hydrogen-terminated silicon (100)-(2×1) with singly capped dimer atoms and 1.7 × 10¹⁴ cm⁻² of bromine in place of hydrogen, recoil ejection of Br from the surface, single trajectory, topmost Br bonded to 1 surface Si atom and given 4.947 eV of kinetic energy along the outward normal, 1.18 nm² supercell, T = 0 K by r²SCAN molecular dynamics -> local magnetic moment in the atomic spheres of the Br at 16.19 fs 0.00 μB, local magnetic moment in the atomic spheres of the Br at 33.79 fs 0.00 μB, local magnetic moment in the atomic spheres of the Br at 53.59 fs 0.00 μB, local magnetic moment in the atomic spheres of the Br at 77.79 fs 0.00 μB, local magnetic moment in the atomic spheres of the Br at 110.79 fs 0.42 μB